{"formula": "trifluoroacetylacetone (enol) adsorbed on bare Ru(0001)", "case": "coverage 0.99 per nm², intact", "xc": "rev-vdW-DF2", "shortest bond from adsorbate C to surface Ru [Å]": 2.20}